Calculated properties

Crystal	Space group	Functional	Heat of formation [eV atom⁻¹]
hexagonal AgZr4C3	P63/mmc, no. 194	r2SCAN meta-GGA	-0.77
hexagonal Al3Cu2RhZr3	P-62m, no. 189	r2SCAN meta-GGA	-0.64
cubic AuAgZrMg	F-43m, no. 216	r2SCAN meta-GGA	-0.41
RbMo6Se7	R-3	r2SCAN meta-GGA	-0.74
Ti4Mo2Si5	Ibam	r2SCAN meta-GGA	-0.72
triclinic TlLi2CsBr6	P1, no. 1	r2SCAN+rVV10	-1.33
orthorhombic Zn5Pd6Sb	Cmmm, no. 65	r2SCAN meta-GGA	-0.50
tetragonal Co2LaB2N	I4/mmm, no. 139	r2SCAN meta-GGA	-0.69
orthorhombic Ga5Co6Zr	Cmmm, no. 65	r2SCAN meta-GGA	-0.24
NbNi2Ir	P4/mmm	r2SCAN meta-GGA	-0.40
tetragonal Ga3Pd4ScCa2	P-4m2, no. 115	r2SCAN meta-GGA	-0.79
monoclinic Ca4AsBr5	C2/m, no. 12	r2SCAN+rVV10	-2.12
tetragonal HgK2GeTe4	I-42m, no. 121	r2SCAN+rVV10	-0.63
monoclinic LiP4N7	C2/c, no. 15	r2SCAN meta-GGA	-0.61
natrochalcite-type Cu2RbH3Se2O10	-	r2SCAN+U	-1.06
CaMgAmNbO6	Pc	r2SCAN meta-GGA	-3.17